| formula | space group | case | functional | result |
|---|---|---|---|---|
| CsSn2GeSb3 | Pnma, orthorhombic | temperature: 900, bands: hse06, carriers: electrons, doping: 19 | AMSET without the carriers' screening of phonons (r2SCAN's bands fitted to HSE06's, with spin-orbit coupling) | share of polar phonons in the pure crystal's scattering of electrons at 900 K 79 %; rate at which polar phonons scatter electrons in the pure crystal at 900 K 85.4 per ps; Seebeck coefficient with 10¹⁹ electrons per cm³ at 900 K by AMSET -362 μV/K |
| PdSeS | Pca21, orthorhombic | temperature: 900, bands: hse06, carriers: electrons, doping: 19 | AMSET without the carriers' screening of phonons (r2SCAN's bands fitted to HSE06's, with spin-orbit coupling) | share of polar phonons in the pure crystal's scattering of electrons at 900 K 65 %; rate at which polar phonons scatter electrons in the pure crystal at 900 K 25.3 per ps; conductivity with 10¹⁹ electrons per cm³ at 900 K by AMSET 71 S/cm; Seebeck coefficient with 10¹⁹ electrons per cm³ at 900 K by AMSET -458 μV/K |
| rock salt ScN | - | - | AMSET without the carriers' screening of phonons (r2SCAN's bands fitted to HSE06's, with spin-orbit coupling) | share of polar phonons in the pure crystal's scattering of electrons at 900 K 98 %; ratio of the best axis's peak power factor with electrons at 900 K by AMSET to the worst axis's at that doping 1.0; peak power factor with electrons at 900 K by AMSET along the best axis 24.6 μW/(cm K²); conductivity with 10¹⁹ electrons per cm³ at 900 K by AMSET 71 S/cm; mobility with 10¹⁹ electrons per cm³ at 900 K by AMSET 44 cm²/(V s) |
| ordered Cd0.125Zn0.875Se | F-43m, cubic | - | AMSET without the carriers' screening of phonons (r2SCAN's bands fitted to HSE06's, with spin-orbit coupling) | share of polar phonons in the pure crystal's scattering of electrons at 900 K 96 %; ratio of the best axis's peak power factor with electrons at 900 K by AMSET to the worst axis's at that doping 1.0; peak power factor with electrons at 900 K by AMSET along the best axis 5.0 μW/(cm K²); conductivity with 10¹⁹ electrons per cm³ at 900 K by AMSET 119 S/cm; mobility with 10¹⁹ electrons per cm³ at 900 K by AMSET 74 cm²/(V s) |
| BiCdTeI3 | P3m1, trigonal | temperature: 900, bands: hse06, carriers: electrons, doping: 19 | AMSET without the carriers' screening of phonons (r2SCAN's bands fitted to HSE06's, with spin-orbit coupling) | share of polar phonons in the pure crystal's scattering of electrons at 900 K 89 %; rate at which polar phonons scatter electrons in the pure crystal at 900 K 373.7 per ps; Seebeck coefficient with 10¹⁹ electrons per cm³ at 900 K by AMSET -326 μV/K |
| GeAsTe | Pnna, orthorhombic | temperature: 900, bands: hse06, carriers: electrons, doping: 19 | AMSET without the carriers' screening of phonons (r2SCAN's bands fitted to HSE06's, with spin-orbit coupling) | share of polar phonons in the pure crystal's scattering of electrons at 900 K 83 %; rate at which polar phonons scatter electrons in the pure crystal at 900 K 160.0 per ps; conductivity with 10¹⁹ electrons per cm³ at 900 K by AMSET 11 S/cm; Seebeck coefficient with 10¹⁹ electrons per cm³ at 900 K by AMSET -476 μV/K |
| GeO | P212121, orthorhombic | - | AMSET without the carriers' screening of phonons (r2SCAN's bands fitted to HSE06's, with spin-orbit coupling) | share of polar phonons in the pure crystal's scattering of electrons at 900 K 92 %; ratio of the best axis's peak power factor with electrons at 900 K by AMSET to the worst axis's at that doping 3.7; peak power factor with electrons at 900 K by AMSET along the best axis 9.7 μW/(cm K²); conductivity with 10¹⁹ electrons per cm³ at 900 K by AMSET 19 S/cm; mobility with 10¹⁹ electrons per cm³ at 900 K by AMSET 12 cm²/(V s) |
| Mg3V2O8 | R-3m | - | AMSET without the carriers' screening of phonons (r2SCAN's bands fitted to HSE06's, with spin-orbit coupling) | share of polar phonons in the pure crystal's scattering of electrons at 900 K 98 %; ratio of the best axis's peak power factor with electrons at 900 K by AMSET to the worst axis's at that doping 1.6; peak power factor with electrons at 900 K by AMSET along the best axis 1.6 μW/(cm K²); conductivity with 10¹⁹ electrons per cm³ at 900 K by AMSET 0.00 S/cm; mobility with 10¹⁹ electrons per cm³ at 900 K by AMSET 0.0 cm²/(V s) |
| Ag2ZnO2 | C2/c, monoclinic | - | AMSET without the carriers' screening of phonons (r2SCAN's bands fitted to HSE06's, with spin-orbit coupling) | share of polar phonons in the pure crystal's scattering of electrons at 900 K 92 %; ratio of the best axis's peak power factor with electrons at 900 K by AMSET to the worst axis's at that doping 1.4; peak power factor with electrons at 900 K by AMSET along the best axis 7.8 μW/(cm K²); conductivity with 10¹⁹ electrons per cm³ at 900 K by AMSET 27 S/cm; mobility with 10¹⁹ electrons per cm³ at 900 K by AMSET 17 cm²/(V s) |
| InGaAl2Sb4 | I-4 | temperature: 900, bands: hse06, carriers: electrons, doping: 19 | AMSET without the carriers' screening of phonons (r2SCAN's bands fitted to HSE06's, with spin-orbit coupling) | share of polar phonons in the pure crystal's scattering of electrons at 900 K 71 %; rate at which polar phonons scatter electrons in the pure crystal at 900 K 27.6 per ps; Seebeck coefficient with 10¹⁹ electrons per cm³ at 900 K by AMSET -347 μV/K |
| AgGaTe2 | Pna21, orthorhombic | temperature: 900, bands: hse06, carriers: electrons, doping: 19 | AMSET without the carriers' screening of phonons (r2SCAN's bands fitted to HSE06's, with spin-orbit coupling) | share of polar phonons in the pure crystal's scattering of electrons at 900 K 89 %; rate at which polar phonons scatter electrons in the pure crystal at 900 K 45.9 per ps; Seebeck coefficient with 10¹⁹ electrons per cm³ at 900 K by AMSET -173 μV/K |
| ordered AgIn0.5Al0.5Te2 | I-4, tetragonal | temperature: 900, bands: hse06, carriers: electrons, doping: 19 | AMSET without the carriers' screening of phonons (r2SCAN's bands fitted to HSE06's, with spin-orbit coupling) | share of polar phonons in the pure crystal's scattering of electrons at 900 K 90 %; rate at which polar phonons scatter electrons in the pure crystal at 900 K 66.4 per ps; Seebeck coefficient with 10¹⁹ electrons per cm³ at 900 K by AMSET -197 μV/K |